monoclinic Rb2Ag2ZrSe2Te2 (space group C2), substitutional K impurity at the Rb site, 1 in 8 by r²SCAN => energy of substitution 0.13 eV
Ta4PtNi, (101) slab, about 8 Å thick, with Co for the outermost Ni by GGA-PBEsol => vacuum work function 4.44 eV